r2SCAN run on NaTl3Cu4Te2O12 (space group C2/m) finished: enthalpy of formation = -1.00 eV/atom
r2SCAN+rVV10 run on Ir(SO4)2 (space group C2/m) finished: me* = 10.00 m_e
r2SCAN+rVV10 run on C21H15BiO6 (space group R3) finished: Vzz at the Bi nucleus = -18.4 ×10²¹ V/m², quadrupole asymmetry parameter for bismuth = 0.00, magnitude of CQ(Bi) = 188 MHz, highest ν_NQR(Bi) = 31.3 MHz
r2SCAN run on VMo2CoP4 (space group P-3m1) finished: magnitude of CQ(Mo) = 2.12 MHz, highest ν_NQR(Mo) = 0.637 MHz, Vzz at the Co nucleus = 0.43 ×10²¹ V/m², quadrupole asymmetry parameter for cobalt = 0.29, magnitude of CQ(Co) = 4.33 MHz, highest ν_NQR(Co) = 0.919 MHz
r2SCAN run on YHfAg4 (space group P4/mmm) finished: volume = 19.7 Å3/atom
HSE06 run on Ca4P6N12S (space group I-43m) finished: calculated min. direct gap = 5.88 eV, calculated band gap in the presence of spin-orbit coupling = 5.50 eV
r2SCAN run on Ba4BiSbO8 (space group Cmmm) finished: enthalpy of formation = -2.41 eV/atom
r2SCAN run on Ca2Rh2Sn intermetallic (space group Immm) finished: worst-axis ρ0λ = 22.2 ×10⁻¹⁶ Ω m²
r2SCAN run on CaGa2Ge2 (calcium gallium germanide) (space group P-3m1) finished: bare intraband plasma frequency ħω_p = 2.72 eV, lowest bare plasma energy over all polarisations = 2.07 eV, first (lowest) plasmon energy = 14.37 eV, solar absorptance αs (opaque) = 53 %, visible light transmittance of a 10 nm film = 19 %, spectral width of the indefinite-permittivity range = 0.00 eV
r2SCAN+U run on Rb3U2O5F2 (space group Cmcm) finished: hole eff. mass (c direction) = 5.2 m_e, hole eff. mass (a direction) = 24 m_e
r2SCAN run on MgRh2Zn2Ga2 intermetallic (space group R-3m) finished: enthalpy of formation = -0.47 eV/atom
r2SCAN run on Ti6GeTe2 (space group P-62m) finished: N(EF) = 0.71 per eV per atom
r2SCAN run on Sc6As2TeS3 (space group C2/m) finished: shear modulus = 58.8 GPa, modulus of elasticity in tension = 145 GPa, Poisson's ratio (μ) = 0.23, mass density = 4.48 g/cc, bulk modulus −V(∂P/∂V) = 90.2 GPa, A^U = 0.54
r2SCAN+U run on ZnCr2PaO8 (space group F222) finished: average Bader charge of Zn = 1.47 e, average Bader charge of Cr = 2.06 e, average Bader charge of Pa = 3.05 e, average Bader charge of O = -1.08 e
r2SCAN run on Fe3Ni2Pd2 intermetallic (space group Cmmm) finished: Vzz at the Ni nucleus = -1.47 ×10²¹ V/m², quadrupole asymmetry parameter for nickel = 0.79, magnitude of CQ(Ni) = 5.76 MHz, highest ν_NQR(Ni) = 3.16 MHz, Vzz at the Pd nucleus = 3.60 ×10²¹ V/m², quadrupole asymmetry parameter for palladium = 0.23
r2SCAN+rVV10 run on Sb3AsSe6 (space group P21/m) finished: shortest As–Se distance = 2.42 Å, shortest Sb–Se distance = 2.60 Å
r2SCAN run on MoNiB (molybdenum nickel boride) (space group P21/m) finished: bare intraband plasma frequency ħω_p = 2.28 eV, lowest bare plasma energy over all polarisations = 2.07 eV, first (lowest) plasmon energy = 23.33 eV, solar absorptance αs (opaque) = 41 %, visible light transmittance of a 10 nm film = 15 %, spectral width of the indefinite-permittivity range = 0.00 eV
r2SCAN run on NaBeB3O6 (space group Pna21) finished: enthalpy of formation = -2.62 eV/atom
r2SCAN+U run on SrCr2(SeO3)4 (space group P2/m) finished: enthalpy of formation = -1.64 eV/atom
r2SCAN run on Sc3VFe8 intermetallic (space group R3m) finished: worst-axis ρ0λ = 19.4 ×10⁻¹⁶ Ω m², current spin polarisation P = 45 %
r2SCAN+U run on Fe2O(PO4) (space group C2/c) finished: net magnetization = 0.00 μB per atom
r2SCAN+rVV10 run on Ba4RhAuZn2 intermetallic (space group P-6m2) finished: visible light transmittance of a 10 nm film = 40 %, spectral width of the indefinite-permittivity range = 0.00 eV, average imaginary part of the interband relative permittivity (800–2500 nm) = 29
r2SCAN+rVV10 run on LiOH (space group P4/nmm) finished: average Bader charge of Li = 0.89 e, average Bader charge of O = -1.43 e, average Bader charge of H = 0.55 e
r2SCAN+rVV10 run on YbAgBi (space group P63mc) finished: real part of the dielectric function at 633 nm = 13, imaginary dielectric function ε2(633 nm) = 12